Computed values

HSE06@PBE predicts that ordered Mg0.5Zn0.5O in P3m1, #156 (P3m1 order with 50% unlike pairs) has a calculated band-gap energy of 3.47 eV. Experiment gives Mg0.5Zn0.5O (alloy) a band gap of 4.5 eV (film, metastable solid solution).
AM05 gives CaCoNiSb2 in I-4m2, #119 a net magnetization of 0.12 μ_B/atom.